Computed values

K<sub>5</sub>Ir<sub>8</sub>B<sub>8</sub> (I4/mmm)
functional: r2SCAN+rVV10
shear modulus μ: 29 GPa
elastic modulus (E): 74 GPa

PbLa<sub>7</sub>GaAl<sub>7</sub>O<sub>24</sub> (P1)
functional: HSEsol
V/N: 10.7 Å3/atom

WSiO5 (C2/c)
functional: r2SCAN meta-GGA
total magnetic moment per atom: 0.00 Bohr magnetons per atom

Ag<sub>3</sub>Ta<sub>4</sub>Se<sub>9</sub> (P3m1)
functional: a learned potential, on a structure that the potential relaxed and DFT didn't
volume of the MLFF-optimized structure without DFT optimization: 24.24 Å3/atom
ΔE<sub>f</sub> with both energy and relaxation from an ML potential instead of DFT: -0.589 eV per atom
ΔE<sub>MLIP</sub> vs. competing phases (MLIP-relaxed, not DFT-relaxed): 148 meV per atom

ScPt<sub>5</sub>Bi<sub>2</sub> (I4/mmm)
functional: r2SCAN meta-GGA
bulk elastic modulus: 51 GPa

Mg<sub>5</sub>Tl<sub>2</sub>In<sub>12</sub>Si<sub>5</sub>As<sub>4</sub>P<sub>20</sub> (I-4)
functional: G0W0 with spin-orbit coupling
computed bandgap: 0.93 eV

strontium dioxide (SrO<sub>2</sub>) (Pnma)
functional: r2SCAN+rVV10
total magnetic moment per atom: 0.00 Bohr magnetons per atom

Ce<sub>15</sub>Cu<sub>2</sub>O<sub>32</sub> (I4/mmm)
functional: r2SCAN+U
V/N: 13.2 Å3/atom

Ca<sub>2</sub>Al<sub>2</sub>Ge<sub>2</sub>Te (P6<sub>3</sub>/mmc)
functional: r2SCAN meta-GGA
total magnetic moment per atom: 0.00 Bohr magnetons per atom

K<sub>2</sub>VSbSe<sub>2</sub>S<sub>3</sub> (120) (Ama2)
functional: the study of adsorption in HSE06+D4 (starting from r2SCAN+rVV10's structures)
ΔE<sub>ads</sub> of H (HSE06-D4): -0.19 eV

Ti<sub>6</sub>CuHgC<sub>3</sub>Bi (0001) (R3m)
functional: the study of adsorption in HSE06 (starting from r2SCAN's structures)
remark: on one of two sides that nearly tie
H adsorption energy (HSE06): -1.00 eV

Ba<sub>2</sub>Zr<sub>2</sub>Al<sub>7</sub>Pb (P-3m1)
functional: r2SCAN meta-GGA
largest site-resolved magnetic moment: 0.62 μB
μ_0M_s: 0.00 T
absolute spin polarisation at the Fermi level: 0.00 %
energy of the lowest non-ferromagnetic order relative to the ferromagnetic state: -9.1 meV per magnetic atom

VFe3B4 (P21/m)
functional: r2SCAN meta-GGA
V/N: 8.4 Å3/atom

MgV<sub>2</sub>F<sub>12</sub> (R-3)
functional: r2SCAN+U+rVV10
computed bandgap: 3.65 eV

KNbO<sub>2</sub> (0001) (P6<sub>3</sub>/mmc)
functional: r2SCAN meta-GGA
valence band maximum below the vacuum level: 2.70 eV

Ba<sub>6</sub>Ca<sub>2</sub>La<sub>6</sub>AgW<sub>6</sub>O<sub>36</sub> (P-1)
functional: r2SCAN+U+rVV10
bulk elastic modulus: 108 GPa